the gas-phase dissociative electron attachment e⁻ + NbO(OH)3 → Nb(OH)3 + O⁻ / ωB97M-V//ωB97X-D3(BJ) (remark: not checked against measurements; a ground state's spin is unsure) / thermochemical threshold energy at 0 K: 6.18 eV
diamond cubic silicon [Fd3̄m], germanium at an interstitial site, net spin 0 μB at charge 0 and 1 μB at charge -1 / HSE06 (remark: one charge would lose its carrier to a band; such values missed their lab check) / emission width at 0 K (hole capture at charge -1): 0.08 eV
wurtzite AlN [P63mc], interstitial B / G0W0 from r2SCAN + r2SCAN relaxation energies (remark: a lower state may be missing; a charge may not be stable; an unsure finite-size correction; the host's gap may be too narrow; not converged with the cell's size; not checked against measurements) / transition level above valence band (-2/-3): 5.78 eV
gas-phase reaction As(SMe)3 → As(SMe)2 + SMe / a collision-limit estimate on ωB97M(2)//PBE0-D3(BJ) (remark: not checked against measurements) / log10 of an upper bound on the high-pressure rate constant in s⁻¹ (200 °C): -7.7 / log10 of an upper bound on the high-pressure rate constant in s⁻¹ (300 °C): -3.0 / log10 of an upper bound on the high-pressure rate constant in s⁻¹ (400 °C): 0.2
gas-phase reaction WOCl4 → WOCl3 + Cl / optB88-vdW//PBE0-D3(BJ) / reaction enthalpy at 298 K: 310.5 kJ/mol
solid Ir(C5Me5)(allyl)(C2F5) (C2F5 has SMILES F[C-](F)C(F)(F)F), molecular crystal, space group P-1, 4 formula units per primitive cell / rev-vdW-DF2 (remark: this method missed its lab check on differences between like compounds; this functional's sublimation energies depend on the pseudopotentials) / static sublimation energy (no vibrations): 121.0 kJ/mol / sublimation enthalpy at 298 K (estimated as the static energy minus 2RT): 116.0 kJ/mol / energy to separate the crystal into unrelaxed molecules: 124.5 kJ/mol / energy change of a free molecule on relaxing from its shape in the crystal: -3.6 kJ/mol
amorphous Al₂O₃ film surface with an areal OH density of 7.2/nm², tricarbonyl(trimethylenemethane)ruthenium adsorbed on a full inhibitor layer of butylphosphonic acid (bound by BuPO3H2 + OH* → PC4H10O3* + H2O; 5.4 per nm²), 1.11 nm² cell / HSE06-D3(BJ)//r2SCAN+rVV10 (remark: not checked against measurements; one patch of a glass that a learned potential made; the reference layer relaxed to a lower form; the slab has a lower form) / molecular adsorption energy (negative if bound): -0.53 eV
gaseous SiMe2(nBu), name: butyldimethylsilicon / ωB97M-V without VV10//ωB97X-D3(BJ) / dipole moment: 0.58 D
bare amorphous HfO2, reaction HfCl4 → HfCl3* + Cl*, 1.19 nm² cell / optB88-vdW//r2SCAN+rVV10 (remark: r2SCAN+rVV10 missed its lab check on barriers; an unconfirmed saddle; one patch of a glass that a learned potential made; other bonds change too; the adsorbed molecule has a nearly broken bond) / activation barrier (from the adsorbed state): 0.01 eV
a-In-Ga-O (In:Ga = 1:2) containing an O_i defect, at a site where it rests at charge 0 as a peroxide ion, with O bonded to Ga at 1.83 Å, In at 2.26 Å, and O bonded to In at 2.14 Å, In at 2.45 Å / r2SCAN (remark: a learned potential made the glass; not checked against measurements, and a related check on crystals missed; a single hole may be bound too weakly; one site in one model; includes a lasting rearrangement of the glass) / effective correlation energy U: -0.13 eV
the gas-phase dissociative ionization e⁻ + ZrF4 → ZrF3⁺ + F + 2 e⁻ / ωB97M-V//ωB97X-D3(BJ) (remark: not checked against measurements) / thermochemical threshold energy at 0 K: 14.59 eV
sulfur at the coincidence-lattice interface of molybdenum (110) with the aluminum-terminated (0001) face of α-phase Al₂O₃, one solute atom per 0.77 nm², matched at 11:4 surface cells, rotated by 7.1°, Al2O3 strained by 2.4% and -3.9% / RPBE (remark: not checked against measurements; an idealized interface, with no sites tried inside the Al2O3; the cell's two interfaces act on each other across the thin layer) / segregation energy from a substitutional site in bulk Mo (negative if bound) (most stable site): -2.45 eV
Y-doped anatase TiO₂ with 2 Y on the Ti sublattice and 2 H at interstitial sites per 8 f.u., lowest arrangement found, stress-free, space group P1 / r2SCAN+rVV10 (remark: not checked against measurements; the anatase cell is partly reconstructed) / mean bond length of Ti: 1.911 Å / shortest bond of Ti: 1.834 Å / effective coordination number of Ti: 5.1 / largest displacement of Ti from its ideal site: 0.75 Å / mean bond length of Y: 2.312 Å / shortest bond of Y: 2.204 Å
reaction Ti(NH3)CpCl2* → Ti(NH2)CpCl2* + H* on N/Ti-terminated TiN(100) / rev-vdW-DF2 (remark: this method puts whole depositions too far uphill) / reaction energy (each species adsorbed separately): -0.54 eV
a single Cu adatom on W(110) under 1.5% of biaxial tension / transition-state theory on r2SCAN+rVV10 (remark: not checked against measurements) / rate per path of hopping in the easiest direction (25 °C): 1.6e+06 s⁻¹ / rate per path of hopping in the easiest direction (100 °C): 2.3e+07 s⁻¹ / rate per path of hopping in the easiest direction (250 °C): 4.6e+08 s⁻¹ / rate per path of hopping in the easiest direction (400 °C): 2.4e+09 s⁻¹
InGaZnO₄ (amorphous, quench rate = 3 K/ps), O atom (of a hydroxyl; neighbours Zn at 2.11 Å (which has 5 O), In at 2.24 Å (6 O), Zn at 2.48 Å (5 O); H at 0.988 Å; 0.99 Å from the defect) at interstitial H (charge -1; as a hydroxyl; nearest metals In at 2.5 Å, In at 2.5 Å, In at 2.7 Å, Zn at 2.8 Å and Zn at 2.8 Å) / LAK ΔSCF on r2SCAN geometries (remark: a learned potential made the glass; it may ionize in a larger cell; metals trap two of the electrons, and in HSE06 such forms are almost never as stable as charge +1; includes a lasting rearrangement of the glass; without the cell's charged background, about 0.2 eV higher per unit of positive charge) / core-level O 1s binding-energy shift (relative to its element's mean in the defect-free film): 0.55 eV
non-crystalline In–Ga–Zn oxide with [In]:[Ga]:[Zn] = 5:1:6, O atom (bonded to 2 In, 1 Ga and 1 Zn; 2.48 Å from the defect) at interstitial H (charge +1; as a hydroxyl; nearest metals Zn at 2.2 Å, Zn at 2.5 Å, In at 2.6 Å, In at 2.7 Å and Ga at 2.9 Å) / r2SCAN (remark: such values missed their lab check; a learned potential made the glass) / quadrupole coupling C_Q of ¹⁷O: -3.00 MHz / field-gradient asymmetry η: 0.68
gaseous YCl3(C2H4), name: trichloro(ethylene)yttrium / PBE0-D3(BJ)//ωB97X-D3(BJ) (remark: not checked against measurements; DFT may falsely share the charge between the ion's pieces) / adiabatic ionization energy (the cation is in loosely held pieces): 9.79 eV
β-Si₃N₄(0001) covered with NH₂ (6.0 nm⁻²) and NH (6.0 nm⁻²), band of the C-H stretch of CH bonded to two C and Hf (5 modes per cell) at the reacting site after the step N-H* + HfCp(NMe2)3 → N-Hf(C5H5)(NMe2)2* + HNMe2, 1.5 nm² cell / PBEsol (remark: not checked against measurements; the product may have lower forms) / infrared intensity (per cell, field normal to the surface): 2.1 km/mol
gas-phase dissociative electron attachment e⁻ + Ni(CO)3(CNMe) → Ni(CO)2(CNMe)⁻ + CO, CNMe: methyl isocyanide / B2GP-PLYP-D3(BJ)//ωB97X-D3(BJ) (remark: not checked against measurements) / thermochemical threshold energy at 0 K: 1.14 eV
the transition state of the gas-phase ligand exchange BCl3 + Zn(C2H5)2 → BCl2CH2CH3 + Zn(C2H5)Cl, singlet path / ωB97X-D3(BJ) / magnitude of the imaginary frequency: 281 cm-1 / Cl-Zn distance (additional bond between the two reactants): 2.81 Å / Cl-Zn Mayer bond order (additional bond between the two reactants): 0.13 / total Hirshfeld charge on the first reactant's atoms: -0.03 e
isolated ruthenium adatom at an A step on Ru(0001) / r2SCAN+rVV10 (remark: this method missed its lab check on metal adatoms; the slab's magnetism may be an artefact) / adsorption energy at the step's foot, from the free atom (negative if bound): -6.344 eV
orthorhombic In₃Ir [Pnma], r2SCAN structure, axes c < a < b / LAK + Boltzmann transport with a constant mean free path (remark: not checked against measurements) / transverse orbital magnetoresistance Δρ/ρ (averaged over three axes, with field times mean free path at 100 T nm): 3.1 % / transverse orbital magnetoresistance Δρ/ρ (averaged over three axes, with field times mean free path at 1000 T nm): 74 % / longitudinal orbital magnetoresistance Δρ/ρ (averaged over three axes, with field times mean free path at 100 T nm): 2.2 % / longitudinal orbital magnetoresistance Δρ/ρ (averaged over three axes, with field times mean free path at 1000 T nm): 38 %
dissociation of adsorbed MoOBr₃ into adsorbed MoOBr₂ and Br on Mo/N-terminated β-Mo₂N(001) / rev-vdW-DF2 (remark: this method missed its lab check) / activation barrier from the adsorbed reactant: 0.22 eV
a shorted capacitor of wurtzite Al0.67Sc0.33N (0001) between Al(111) electrodes, 16 cation planes thick, ordered alloy with zigzag chains of the rarer cation, fcc Al strained to fit the film, abrupt single-domain model / PBEsol with a finer k-mesh on r2SCAN+rVV10 geometries (remark: the same calculation in HSE06 missed its lab check; an electrode reconstructed) / electron barrier (interface that the polarization points away from): 0.65 eV / electron barrier (interface that the polarization points toward): 0.83 eV / hole barrier (interface that the polarization points away from): 2.18 eV / hole barrier (interface that the polarization points toward): 1.99 eV
otherwise H-saturated Si(001)(2×1), reaction SiHCl3(g) → SiCl3* + H* (dissociative adsorption) at the two atoms of one dimer (bare Ge and bare Ge), 2.36 nm² cell / ωB97M-V//r2SCAN+rVV10 (remark: not checked against measurements) / adsorption energy before reaction (negative if bound): -0.45 eV / reaction energy (from the separated reactants to the product): -2.17 eV
β-gallium(III) oxide, carbon at an interstitial site, net spin 0 μB at charge +2 and 1 μB at charge +1 / HSE06 (remark: one charge is never the lowest (negative U); from an extrapolated curve; such values missed their lab check) / relaxation energy (charge +1, from the geometry of charge +2): 1.46 eV / Huang Rhys factor (charge +1, from the geometry of charge +2): 32
*CHOH → *HCO + *H over Rh(111) / harmonic transition-state theory on rev-vdW-DF2 (remark: this method missed its lab check on barriers) / log10 of the forward rate constant in s⁻¹ (200 °C): 9.3 / log10 of the forward rate constant in s⁻¹ (300 °C): 10.0 / log10 of the forward rate constant in s⁻¹ (400 °C): 10.5 / log10 of the backward rate constant in s⁻¹ (300 °C, per site at unit coverages): 4.8
CHC_ad → C2_ad + H_ad on TiSi₂(021) (C49 phase, Si termination, axes b > c > a) / harmonic transition-state theory on rev-vdW-DF2 (remark: this method missed its lab check on barriers) / log10 of the forward rate constant in s⁻¹ (200 °C): 1.1 / log10 of the forward rate constant in s⁻¹ (300 °C): 3.2 / log10 of the forward rate constant in s⁻¹ (400 °C): 4.7 / log10 of the backward rate constant in s⁻¹ (300 °C, per site at unit coverages): 5.8
gas-phase fragmentation of IrCl(CO)₃⁺ to Cl⁺ and neutral Ir(CO)₃ / ωB97M-V//ωB97X-D3(BJ) (remark: not checked against measurements) / dissociation energy at 0 K: 8.13 eV
tetragonal zirconium trialuminide (Al₃Zr) [I4/mmm], random vacancies on the Zr sublattice, D023 structure, 5.8 per 100 lattice sites, or 23% of the Zr sites / PBEsol / shortest distance from Zr to the nearest Zr: 3.85 Å / shortest distance from Zr to the nearest Al: 2.77 Å / shortest distance from Al to the nearest Al: 2.65 Å
the gas-phase dissociative ionization e⁻ + In(EtCp)Me → InMe + EtCp⁺ + 2 e⁻ / r2SCAN-D4//ωB97X-D3(BJ) (remark: not checked against measurements; a ground state's spin is unsure) / thermochemical threshold energy at 0 K: 8.96 eV